Simulation summary

Q: What does r²SCAN shifted to the HSE06 gap + SOC give for Cs2CdI3Cl (Immm)?
A: The refractive index in the long-wavelength limit is 1.89, the high-frequency relative permittivity is 3.57, the n(589 nm) is 1.97, the optical birefringence (λ → ∞) is 0.085, the optical birefringence at 589 nm is 0.119 and the Abbe number V_d is 14.

Q: What does r²SCAN+rVV10 shifted to the HSE06 gap give for C₁₀H₁₀N₄ (P2₁2₁2)?
A: The refractive index in the long-wavelength limit is 1.79, the high-frequency relative permittivity is 3.21, the n(589 nm) is 1.83, the optical birefringence (λ → ∞) is 0.363, the optical birefringence at 589 nm is 0.410 and the Abbe number V_d is 25.

Q: What does r²SCAN+rVV10 shifted to the HSE06 gap give for ordered BPNBr₂Cl₃ (Cmce)?
A: The refractive index in the long-wavelength limit is 1.78, the high-frequency relative permittivity is 3.18, the n(589 nm) is 1.82, the optical birefringence (λ → ∞) is 0.078, the optical birefringence at 589 nm is 0.082 and the Abbe number V_d is 34.

Task: estimate the r²SCAN+rVV10 shifted to the HSE06 gap result for C₁₁H₁₂ClNO₃ (P1̄).
Answer: refractive index in the long-wavelength limit 1.75, high-frequency relative permittivity 3.07, n(589 nm) 1.80, optical birefringence (λ → ∞) 0.293, optical birefringence at 589 nm 0.362 and Abbe number V_d 17

Q: What does r²SCAN+rVV10 shifted to the HSE06 gap give for AlPoCl (Pnnm)?
A: The refractive index in the long-wavelength limit is 2.37, the high-frequency relative permittivity is 5.60, the n(589 nm) is 2.53, the optical birefringence (λ → ∞) is 0.276, the optical birefringence at 589 nm is 0.401 and the Abbe number V_d is 10.

Task: estimate the r²SCAN+rVV10 shifted to the HSE06 gap result for Tl2SnAs2Se6 (P-3).
Answer: refractive index in the long-wavelength limit 3.15, high-frequency relative permittivity 9.91, n(589 nm) 3.29, optical birefringence (λ → ∞) 0.309, optical birefringence at 589 nm 0.723 and direct absorption edge (α = 1 μm⁻¹) 1.39 eV

Task: estimate the r²SCAN shifted to the HSE06 gap result for AgC₂Li (P6̄m2).
Answer: refractive index in the long-wavelength limit 2.06, high-frequency relative permittivity 4.25, n(589 nm) 2.18, optical birefringence (λ → ∞) 0.382, optical birefringence at 589 nm 0.389 and direct absorption edge (α = 1 μm⁻¹) 3.31 eV

Q: What does r²SCAN shifted to the HSE06 gap give for BeInF5 (C2/c)?
A: The refractive index in the long-wavelength limit is 1.40, the high-frequency relative permittivity is 1.96, the n(589 nm) is 1.41, the optical birefringence (λ → ∞) is 0.005, the optical birefringence at 589 nm is 0.006 and the Abbe number V_d is 96.

Q: What does r²SCAN shifted to the HSE06 gap give for AgPt2S3 (P-3m1)?
A: The refractive index in the long-wavelength limit is 3.95, the high-frequency relative permittivity is 15.6, the n(589 nm) is 3.39, the optical birefringence (λ → ∞) is 0.917, the optical birefringence at 589 nm is 0.330 and the direct absorption edge (α = 1 μm⁻¹) is 1.33 eV.

Task: estimate the r²SCAN+U shifted to the HSE06 gap result for Mn3Ta2O8 (I41/a).
Answer: refractive index in the long-wavelength limit 2.11, high-frequency relative permittivity 4.44, n(589 nm) 2.17, optical birefringence (λ → ∞) 0.014, optical birefringence at 589 nm 0.014 and Abbe number V_d 24

Q: What does r²SCAN+rVV10 shifted to the HSE06 gap give for C12H14CuF3O2 (P-1)?
A: The refractive index in the long-wavelength limit is 1.70, the high-frequency relative permittivity is 2.88, the n(589 nm) is 1.74, the optical birefringence (λ → ∞) is 0.330, the optical birefringence at 589 nm is 0.392 and the Abbe number V_d is 21.

Q: What does r²SCAN+U shifted to the HSE06 gap give for Ba₂La₂NiO₁₂W₂ (R3̄m)?
A: The refractive index in the long-wavelength limit is 2.16, the high-frequency relative permittivity is 4.69, the n(589 nm) is 2.22, the optical birefringence (λ → ∞) is 0.065, the optical birefringence at 589 nm is 0.075 and the Abbe number V_d is 28.

Q: What does r²SCAN shifted to the HSE06 gap give for Co₃CrSe₄ (P4̄3m)?
A: The refractive index in the long-wavelength limit is 3.78, the high-frequency relative permittivity is 14.3, the n(589 nm) is 2.71, the direct absorption edge (α = 1 μm⁻¹) is 0.81 eV, the calculated absorption threshold measured from the band-gap energy is 0.02 eV and the direct absorption edge (α = 10 μm⁻¹) is 1.08 eV.

Q: What does r²SCAN shifted to the HSE06 gap + SOC give for SrPo (Fm-3m)?
A: The refractive index in the long-wavelength limit is 2.60, the high-frequency relative permittivity is 6.78, the n(589 nm) is 3.15, the direct absorption edge (α = 1 μm⁻¹) is 1.76 eV, the calculated absorption threshold measured from the band-gap energy is 0.31 eV and the direct absorption edge (α = 10 μm⁻¹) is 2.31 eV.

Task: estimate the r²SCAN+rVV10 shifted to the HSE06 gap result for YPoI (Pmmn).
Answer: refractive index in the long-wavelength limit 2.59, high-frequency relative permittivity 6.72, n(589 nm) 2.99, optical birefringence (λ → ∞) 0.304, optical birefringence at 589 nm 0.629 and direct absorption edge (α = 1 μm⁻¹) 2.42 eV

Task: estimate the r²SCAN+rVV10 shifted to the HSE06 gap result for Ag₂Br₃K (Pmmn).
Answer: refractive index in the long-wavelength limit 1.94, high-frequency relative permittivity 3.75, n(589 nm) 1.99, optical birefringence (λ → ∞) 0.009, optical birefringence at 589 nm 0.015 and Abbe number V_d 24

Task: estimate the r²SCAN+rVV10 shifted to the HSE06 gap result for C₇H₁₂NO₅P (P1̄).
Answer: refractive index in the long-wavelength limit 1.68, high-frequency relative permittivity 2.81, n(589 nm) 1.71, optical birefringence (λ → ∞) 0.243, optical birefringence at 589 nm 0.272 and Abbe number V_d 31

Q: What does r²SCAN shifted to the HSE06 gap give for O₅PuSc (C2/c)?
A: The refractive index in the long-wavelength limit is 2.32, the high-frequency relative permittivity is 5.41, the n(589 nm) is 2.49, the optical birefringence (λ → ∞) is 0.301, the optical birefringence at 589 nm is 0.339 and the Abbe number V_d is 8.6.

Q: What does r²SCAN+U shifted to the HSE06 gap give for CoCr₂GeO₆ (R3)?
A: The refractive index in the long-wavelength limit is 2.14, the high-frequency relative permittivity is 4.57, the n(589 nm) is 2.20, the optical birefringence (λ → ∞) is 0.001, the optical birefringence at 589 nm is 0.004 and the Abbe number V_d is 25.

Task: estimate the r²SCAN+rVV10 shifted to the HSE06 gap result for C₁₂H₉MnO₃S (P2₁/m).
Answer: refractive index in the long-wavelength limit 1.92, high-frequency relative permittivity 3.69, n(589 nm) 2.02, optical birefringence (λ → ∞) 0.189, optical birefringence at 589 nm 0.283 and direct absorption edge (α = 1 μm⁻¹) 2.97 eV

Task: estimate the r²SCAN+rVV10 shifted to the HSE06 gap result for Cs2AgSbBr6 double perovskite (Fm-3m).
Answer: refractive index in the long-wavelength limit 2.27, high-frequency relative permittivity 5.15, n(589 nm) 2.59, direct absorption edge (α = 1 μm⁻¹) 2.67 eV, calculated absorption threshold measured from the band-gap energy 1.18 eV and direct absorption edge (α = 10 μm⁻¹) 2.67 eV

Q: What does r²SCAN shifted to the HSE06 gap give for Bi₂K₃O₁₂V₃ (C2/c)?
A: The refractive index in the long-wavelength limit is 2.00, the high-frequency relative permittivity is 4.01, the n(589 nm) is 2.06, the optical birefringence (λ → ∞) is 0.037, the optical birefringence at 589 nm is 0.041 and the Abbe number V_d is 22.

Task: estimate the r²SCAN shifted to the HSE06 gap result for Er₂Li₃ScSe₆ (C2/m).
Answer: refractive index in the long-wavelength limit 2.51, high-frequency relative permittivity 6.28, n(589 nm) 2.70, optical birefringence (λ → ∞) 0.128, optical birefringence at 589 nm 0.186 and direct absorption edge (α = 1 μm⁻¹) 3.20 eV

Measurements on ZnS (phase not stated) find a refractive index of 2.356 (Ag-activated). Measurements on ZnS (wurtzite, P63mc) find a size of the birefringence of 0.02. Measurements on ZnS (zincblende, F-43m) find an electronic permittivity of 5.105 (polycrystal, CVD multispectral grade, high-frequency limit).
Q: What does r²SCAN shifted to the HSE06 gap give for 10H-zinc sulfide?
A: The refractive index in the long-wavelength limit is 2.28, the high-frequency relative permittivity is 5.21, the n(589 nm) is 2.37, the optical birefringence (λ → ∞) is 0.003, the optical birefringence at 589 nm is 0.004 and the Abbe number V_d is 20.